{"compound": "NaI(100) on a CdTe(110) substrate", "method": "r2SCAN+rVV10", "work of separation [J/m²]": 0.255, "shortest distance across [Å]": 3.17, "interface dipole [eV]": -0.579}
{"compound": "Rb2S3(110) on a ZrSe2(0001) substrate", "method": "r2SCAN+rVV10", "work of separation [J/m²]": 0.277, "shortest distance across [Å]": 3.28, "interface dipole [eV]": -1.61}
{"compound": "Pnnm PtGe2(101) on F-43m AlSb(110)", "method": "r2SCAN+rVV10 with HSE06 band edges", "remark": "this method failed a lab check: a barrier's change between two metals on one substrate", "electron barrier [eV]": 1.31, "hole barrier [eV]": 0.244}
{"compound": "orthorhombic barium orthosilicate", "space_group": "Pnma", "method": "HSE06 hybrid DFT", "calculated least direct gap [eV]": 6.42, "calculated band gap with spin-orbit coupling [eV]": 6.42}
{"compound": "CuZn(110) bonded to ZrO2(−111) (baddeleyite type)", "method": "r2SCAN+rVV10", "spacing [Å]": 1.69}
{"compound": "PdSi(111) on a V2O5(001) substrate", "method": "r2SCAN+rVV10", "remark": "this method failed a lab check: work of separation", "work of separation [J/m²]": 1.71}
{"compound": "Rb3AuO(110) on a BaSrTi2O6(100) [perovskite (110)] substrate", "method": "r2SCAN+rVV10", "work of separation [J/m²]": 0.420, "shortest distance across [Å]": 2.84, "interface dipole [eV]": -2.34}
{"compound": "(01-12) rhombohedral KHf2P3O12 surface", "space_group": "R-3c", "system": "against: SiC", "method": "DD-RSH-CAM, as a correction to r2SCAN", "ionisation energy by DD-RSH-CAM [eV]": 10.46, "electron affinity by DD-RSH-CAM [eV]": 0.65}
{"compound": "Sc2Fe3Si", "space_group": "P63/mmc", "system": "(11-20) surface", "method": "r2SCAN meta-GGA", "work function [eV]": 3.81}
{"compound": "luzonite AlGa3As4", "method": "r2SCAN meta-GGA", "density [g/cm³]": 4.88, "energy above competing phases [meV/atom]": 3, "cohesive energy [eV/atom]": 3.44}
{"compound": "orthorhombic perovskite gadolinium orthogallate", "method": "r2SCAN meta-GGA", "calculated band gap [eV]": 4.65}
{"compound": "Co2FeGa(100) on a Sr2Nb5O9(001) substrate", "method": "r2SCAN+rVV10", "work of separation [J/m²]": 3.35, "shortest distance across [Å]": 1.96, "contact potential [eV]": 1.32}
{"compound": "Ru(10-10) on an YSi(001) substrate", "method": "r2SCAN+rVV10", "work of separation [J/m²]": 3.56, "shortest distance across [Å]": 2.38, "contact potential [eV]": 1.67}
{"compound": "Al3Pt gate on a-HfO2", "method": "r2SCAN meta-GGA", "remark": "a learned potential made the glass; this method failed a lab check: effective work function on HfO₂", "effective work function [eV]": 3.47}
{"compound": "orthorhombic indium aluminum nitride InAl2N3", "space_group": "Cmc21", "method": "r2SCAN+rVV10", "formation energy [eV per atom]": -1.16}
{"compound": "cubic LaAlO3(110) on a Bi2In4S9(101) substrate, coincidence cell 3", "method": "r2SCAN+rVV10", "work of separation [J/m²]": 0.497, "shortest distance across [Å]": 2.39, "interface dipole [eV]": 0.445}
{"compound": "R-3c Al2O3(0001) on P-3m1 CaMg2Bi2(0001)", "method": "r2SCAN+rVV10", "work of separation [J/m²]": 2.18, "shortest distance across [Å]": 2.22, "interface dipole [eV]": -1.06}
{"compound": "Im-3m W(110) on Cmcm ZrSi2(010)", "method": "r2SCAN+rVV10", "work of separation [J/m²]": 5.00, "shortest distance across [Å]": 2.49, "contact potential [eV]": -0.361}
{"compound": "GeSe(100) on a trigonal SiO2(01-11) substrate", "method": "r2SCAN+rVV10", "shortest distance across [Å]": 1.84}
{"compound": "Sn(100) on a Ba5Ta4O15(0001) substrate", "method": "r2SCAN+rVV10", "remark": "this method failed a lab check: work of separation", "work of separation [J/m²]": 0.405}
{"compound": "P4/nmm CaHCl(001) on I-42m Cu2ZnGeSe4(001)", "method": "r2SCAN+rVV10 with HSE06 band edges", "valence offset (film less substrate) [eV]": -2.10, "conduction offset (film less substrate) [eV]": 2.03}
{"compound": "LaTaO4(100) on a VFeSb(110) substrate", "method": "r2SCAN+rVV10", "work of separation [J/m²]": 1.27, "shortest distance across [Å]": 1.90, "interface dipole [eV]": -0.776}
{"compound": "rhombohedral HfCs2Te3O12", "space_group": "R-3m", "method": "r2SCAN meta-GGA", "density [g/cm³]": 6.13, "energy above competing phases [meV/atom]": -105, "cohesive energy [eV/atom]": 4.50}
{"compound": "Cu(111) bonded to orthorhombic perovskite-structured LaInO3(010)", "method": "r2SCAN+rVV10", "spacing [Å]": 1.80}
{"compound": "TiGa3(101)/ZnAl2S4(111) Schottky contact", "method": "r2SCAN+rVV10 with HSE06 band edges", "remark": "this method failed a lab check: a barrier's change between two metals on one substrate", "electron barrier [eV]": 1.20, "hole barrier [eV]": 2.21}
{"compound": "AuZn(110)/SrS(100) Schottky contact", "method": "r2SCAN+rVV10 with HSE06 band edges", "remark": "this method failed a lab check: a barrier's change between two metals on one substrate", "electron barrier [eV]": 1.74, "hole barrier [eV]": 1.68}
{"compound": "R-3m RbSmO2(10-14) on I-42d CuGaSe2(101), fit 2", "method": "r2SCAN+rVV10 with HSE06 band edges", "remark": "4f levels left out", "valence offset (film less substrate) [eV]": -0.696, "conduction offset (film less substrate) [eV]": 2.82}
{"compound": "K/InGaP2(110) Schottky junction", "method": "r2SCAN with HSE06 band edges", "remark": "this method failed a lab check: a barrier's change between two contacts on one III–V crystal; this method failed a lab check: a barrier's change between two nitrides or other such compounds on Si or Ge", "electron barrier [eV]": 0.889, "hole barrier [eV]": 0.844}
{"compound": "PtGe2(101) on a TaNi2(112) substrate", "method": "r2SCAN+rVV10", "work of separation [J/m²]": 4.10, "shortest distance across [Å]": 2.27, "contact potential [eV]": 0.0446}
{"compound": "CuAl2(211) on a LaP(100) substrate", "method": "r2SCAN+rVV10", "shortest distance across [Å]": 2.34, "interface dipole [eV]": 0.707}
{"compound": "cubic ZrO2(111) on a LaOS(110) substrate", "method": "r2SCAN+rVV10", "work of separation [J/m²]": 0.821, "shortest distance across [Å]": 2.62, "interface dipole [eV]": 0.996}
{"compound": "trigonal SiO2(10-10)/Sr3P2O8(0001) heterostructure", "method": "r2SCAN+rVV10 with HSE06 band edges", "valence offset (film less substrate) [eV]": -0.199, "conduction offset (film less substrate) [eV]": 0.131}